Computed values

WRuAl₂ (I4/mmm, no. 139) | SOGGA | cell volume per atom 14.4 Å3/atom